First-principles data

With r2SCAN, we obtain for ordered Sb3Te0.5Se1.5 [#6] (+3.6% biaxial (100) strain at constant perpendicular cell length) a density of states within about 0.2 eV of the Fermi level of 0.393 states/eV per atom, an energy relative to the unstrained cell of 16.46 meV/atom and a mean in-plane stress, positive in tension of 2.296 GPa.
Calculations on Mn4FePtNi4 [#99] with AM05 yield a density of states within about 0.2 eV of the Fermi level of 0.881 states/eV per atom, a spin polarisation near the Fermi level of -26.68 % and a largest spin moment on one atom of 3.423 μB.
Calculations on Sc4O3 [#139] with WC yield a density of states within about 0.2 eV of the Fermi level of 0.642 states/eV per atom.
Calculations on Y3Sc3RhPbSi [#174] with WC (remark: doubtful: the average over energy may be far from the value at the Fermi level itself, and can even change the other way) yield a density of states within about 0.2 eV of the Fermi level of 1.053 states/eV per atom.